Crystal & Symmetry & System & Theory & Remark & Result & expt. \\
\hline
K4Ag3AuZr2S8 & C2 & uniaxial strain ε = +0.8% along [001] & DFT-PBEsol & - & effective mass of electrons 0.36 m0 & - \\
C12H12N2Te2 & P-1 & under 1.5 GPa & r²SCAN+D3(BJ) & doubtful: the cell isn't fully relaxed & direction-averaged hole mass m_h (harmonic mean) 1.006 m0 & - \\
Cs2LiMnI6 & P-3m1 & - & HSEsol & - & net magnetic moment μ 0.40 μB/atom & - \\
CaCoAuSi2 & I-4m2 & - & DFT-PBEsol & - & volume per atom 16.4 Å³/atom & - \\
Al6Te2Se3S & P3m1 & +2% biaxial strain in the (0001) plane, other dimensions held & rev-vdW-DF2 & - & calculated direct band gap 1.095 eV & - \\
Cr2Ta2C3 & C2/m & - & BLYP & - & calculated band gap 0.00 eV & - \\
ordered LuSe0.25S0.75 & Cmmm & - & DFT-PBEsol & - & density of states within about 0.2 eV of the Fermi energy 0.353 states/eV per atom & - \\
FeGa6Ge2 & P-62m & using the FeAl6Ge2 cell parameters & MACE-MPA-0 (machine-learned potential) & - & B_0 101 GPa & - \\
Zn8SSe2Te5 & Pmm2 & - & PET-OMAD-S+D3(BJ) (machine-learned potential) & without LO-TO splitting & ω_max(Γ) 309 cm⁻¹ & - \\
post-perovskite magnesium metagermanate & Cmcm & under biaxial strain of +0.5% in the (001) plane & DFT-r2SCAN & - & cell parameter a 2.824 Å; lattice parameter b 9.382 Å; cell length c 6.917 Å; density ρ 5.252 g cm⁻³; mean NN distance 1.933 Å; shortest Ge–X distance (X in the first shell) 1.899 Å & unstrained MgGeO3 (ilmenite, R-3): density 4.97 g/cm³ \\
Pd2Ni2GeSi & P4mm & - & DFT (LDA) & - & calculated band gap 0.00 eV & - \\
Ta3Nb2CrC6 & P3m1 & uniaxial strain ε = -4.5% along [1-100] & PBEsol+DMFT & - & maximum long-time d-shell magnetic moment in the paramagnetic phase 1.172 μB; max. d-shell μ_inst 2.166 μB; mass enhancement m*/m 2.059 & - \\
MnFe2Co4Pt2 & P3m1 & under biaxial strain of -2% in the (0001) plane & DFT-r2SCAN & - & calculated band gap 0.00 eV & - \\
La3Ni2N6 & I4/mmm & on the lattice of La3Ni2O6 & DFT (LDA) & - & density of states within about 0.4 eV of the Fermi energy 1.019 states/eV per atom & - \\
ordered Mg0.25Cd0.5Zn0.25Se & P-42m & - & AM05 & - & lowest optical phonon frequency at Γ (imaginary shown as negative) 31.46 cm⁻¹ & - \\
AsInO3 & Pnma & - & DFT-PBEsol & - & calculated direct band gap 2.178 eV & - \\